Formula, Space group, Functional, Remark, Result
In1 La2 Pd1, P4/mmm, r2SCAN, -, reflectivity at 450 nm 52 %; reflectivity at 550 nm 55 %; reflectivity at 633 nm 58 %; reflectivity at 650 nm 57 %
In1 Pd1 Th1, P-62m, r2SCAN, -, calculated E_gap 0.00 eV
bcc Th, -, r2SCAN, -, "absorption cross section per particle volume (C_abs/V) for a small sphere immersed in water, 400 to 700 nm 8.0 μm²/μm³; absorption cross section per particle volume (C_abs/V) for a small sphere immersed in water, 700 to 1350 nm 1.7 μm²/μm³"
BaYbCdSbP, Cmc21, r2SCAN+rVV10, -, interband imaginary permittivity ε″ at 3 eV 12; interband imaginary permittivity ε″ at 5 eV 8.5
K2 O8 P2 Zr1, P-3, r2SCAN, -, ΔE(VB1–VB2) 0.00 eV
Gd1 K1 O8 Se2, P-3m1, r2SCAN, -, effective mass of electrons 0.71 m_0
hexagonal K3Bi, P63cm, HSE06, -, calculated E_gap 0.53 eV
Cr1 N1, I4/m, r2SCAN, -, resistivity–mean free path product along the worst axis 53.5 ×10⁻¹⁶ Ω m²
F9 Nb1 Se1, R3, r2SCAN+rVV10, -, Se–F nearest-neighbor distance 1.70 Å; Nb–F nearest-neighbor distance 1.85 Å
Cu2NiO4, Fdd2, r2SCAN+U, -, magnitude of C_Q(Ni) 21.9 MHz; highest ν_NQR(Ni) 11.0 MHz
Sb2TeS2, C2/m, r2SCAN+rVV10, -, Sb–S nearest-neighbor distance 2.49 Å; Sb–Te nearest-neighbor distance 2.80 Å
Au2 In1 Mg2 Sr1, P-3m1, r2SCAN, -, bare Drude plasma energy 5.08 eV; minimum unscreened plasma energy over polarizations 3.56 eV; energy of the lowest plasmon mode 9.23 eV; plasmonic quality factor −ε_1/ε_2 at 633 nm 0.16; α_s (opaque sample) 32 %; luminous transmittance of a 10 nm thick film 20 %
PdC6N2H18Cl2, C2/m, r2SCAN + spin-orbit coupling, -, r2SCAN gap with SOC 2.48 eV
O3 Rb2 Ti1, Cmcm, r2SCAN, -, Rb 4p orbital occupancy per atom 6.0; occupied Rb 4p band center relative to the valence band maximum -9.66 eV; Ti 3d orbital occupancy per atom 2.1; occupied Ti 3d band center relative to the valence band maximum -2.19 eV; O 2p orbital occupancy per atom 5.0; occupied O 2p band center relative to the valence band maximum -1.43 eV
Br1 C1 F3, P21/c, r2SCAN+rVV10 shifted to the HSE06 gap, -, n(0) 1.53; optical permittivity ε_opt 2.35; optical constant n at 589 nm 1.55; optical anisotropy Δn in the long-wavelength limit 0.094; birefringence value (Δn) at λ = 589 nm 0.101; Abbe no. 57
Ag1 Cr1 Ti1, P4/nmm, r2SCAN, -, magnitude of C_Q(Cr) 1.95 MHz; highest ν_NQR(Cr) 0.976 MHz; EFG V_zz (Ag) -1.17 ×10²¹ V/m²; (V_xx − V_yy)/V_zz at the Ag site 0.00
Pt1 Sc1 Zn1 Zr1, Pmmm, r2SCAN, -, average QTAIM atomic volume of Sc 11.0 Å^3; average QTAIM atomic volume of Zr 14.7 Å^3; average QTAIM atomic volume of Pt 27.5 Å^3; average QTAIM atomic volume of Zn 19.8 Å^3
KSnH3, P21/m, r2SCAN, -, "hole effective mass at 7° from [10−1] 0.77 m_0; hole effective mass at 15° from [101] 1.4 m_0; m*_h,b 1.6 m_0"
Ba2 In3 Pd1 Pt4, P-4m2, r2SCAN, -, heat of formation -0.69 eV/atom
Cu1 F8 Li2 Ru1, Cmmm, r2SCAN, -, m_h* along c 1.5 m_0
La1 P1 Pd2 Sb1, P4/nmm, r2SCAN, -, calculated E_gap with SO coupling 0.00 eV
Nb2 O7 Rb2 Yb1, I4/mmm, r2SCAN, -, average QTAIM atomic volume of Rb 24.3 Å^3; average QTAIM atomic volume of Yb 14.4 Å^3; average QTAIM atomic volume of Nb 9.0 Å^3; average QTAIM atomic volume of O 13.9 Å^3
At1 Ba2 Bi1, R-3m, r2SCAN+rVV10, -, E_above_hull 0.0 meV atom⁻¹; theoretical density 6.06 g cm⁻³; formation energy E_f calculated with spin–orbit coupling (SOC) -1.426 eV/atom
CuC4ONH7Cl, C2/m, r2SCAN+rVV10, -, effective mass of electrons 3.80 m_0
Eu1 H6 K1 N3, P21/c, r2SCAN, -, N–H nearest-neighbor distance 1.02 Å; Eu–N nearest-neighbor distance 2.56 Å; K–N nearest-neighbor distance 2.97 Å
C14H10MnN6O4, Cc, r2SCAN+rVV10, -, average QTAIM atomic volume of Mn 10.3 Å^3; average QTAIM atomic volume of C 10.4 Å^3; average QTAIM atomic volume of O 16.5 Å^3; average QTAIM atomic volume of N 13.2 Å^3; average QTAIM atomic volume of H 5.7 Å^3
1T-TaS2, -, r2SCAN+rVV10, -, tantalum 5d density of states at the Fermi energy per eV per tantalum atom 1.03; sulfur 3p density of states at the Fermi energy per eV per sulfur atom 0.18
Mn1 O4 Se1, Cmcm, r2SCAN+U, -, EFG V_zz (Mn) -3.68 ×10²¹ V/m²; (V_xx − V_yy)/V_zz at the Mn site 0.30; magnitude of C_Q(Mn) 29.4 MHz; highest ν_NQR(Mn) 8.66 MHz; EFG V_zz (Se) 1.86 ×10²¹ V/m²; (V_xx − V_yy)/V_zz at the Se site 0.97
Bi2 Ca1 O6 Sn1, R3, HSE06, -, calculated smallest valence-to-conduction band separation at the same k-point 4.32 eV; calculated E_gap with SO coupling 3.70 eV; calculated min. direct gap (incl. SOC) 3.76 eV
Al1 In1 Rh4 Sc2, P4/mmm, r2SCAN, -, compression modulus 172 GPa
Ba2 Dy1 O6 Ta1, Fm-3m, r2SCAN, 4f levels left out, calculated E_gap 4.00 eV
C4 Mo1 Nb1 Zr2, R3m, r2SCAN, -, reflectivity at 450 nm 38 %; reflectivity at 550 nm 43 %; reflectivity at 633 nm 48 %; reflectivity at 650 nm 51 %